HSE06 ΔSCF on r2SCAN+rVV10 geometries gives a surface Zr atom (bonded to 6 O, and to N of the adsorbate; 1.8 Å below the adsorbate-free surface's top heavy atom; one of 2 alike) beside reacted benzotriazole (split into C6H4N3 (on Zr) and H (on O)) on hydroxylated monoclinic ZrO2(-111), with 4.5 bridging OH per nm² (coverage 0.75 per nm²) (remark: its lab check passed, but had no case like this; other products may be lower; less sure for a transition metal in a compound) a binding energy offset of the zirconium 3d5/2 photoemission peak from the substrate's own peak of 0.03 eV.